DFT results

## GeN4SiZr (Cm, No. 8)
PBE0@PBE results
remark: doubtful: the step to a band edge, which was taken from another method's bands, may not hold here
calculated E_gap: 2.12 eV

## carbon (R-3m, No. 166), +0.5% uniaxial strain along [11-20]
r²SCANh results
calculated E_gap: 0.00 eV
observed: unstrained C (phase not stated): band gap 5.2 eV

## Al4As3Sb (Cm, No. 8), +4.5% biaxial strain in the (010) plane, other dimensions held
HSE06@PBE results
calculated E_gap: 1.05 eV

## CdMgS2 (P3m1)
PBE0@PBE results
calculated E_gap: 3.56 eV

## C2GeSi (P-4m2, No. 115)
LDA results
calculated E_gap: 1.45 eV

## Ag4VO4 (I-4)
r2SCAN results
calculated E_gap: 0.00 eV

## FeNaO6Y2 (R-3, No. 148), -1.5% uniaxial strain along [0001]
r2SCAN results
calculated E_gap: 1.26 eV

## GeO8Sn3 (I-42m, No. 121)
HSE06@PBE results
calculated E_gap: 2.20 eV